DFT results

BaSnF6 (space group R-3m)
functional: HSE06 hybrid DFT
D_calc: 4.975 g/cm³
average nearest-neighbor distance: 2.079 Å
a-axis lattice constant: 7.558 Å
c-axis lattice parameter: 7.489 Å
mean bond length between the Sn site and its 6 nearest neighbours: 1.974 Å